| Formula | Symmetry | Method | Result |
|---|---|---|---|
| cubic Ba2LuFeO6 | Fm-3m | r2SCAN+U | antiferromagnetic ordering temperature 15 K; MFA critical temperature T_c 27 K; Weiss temperature θ_W -90 K; spin wave (SW) bandwidth W_SW 10 meV |
| tetragonal MgTi2FeIr2Al2 | P-4m2 | r²SCAN | antiferromagnetic ordering temperature 559 K; MFA critical temperature T_c 705 K; Weiss temperature θ_W 155 K; spin wave (SW) bandwidth W_SW 335 meV; spin-wave velocity along the fastest direction 62 km s⁻¹ |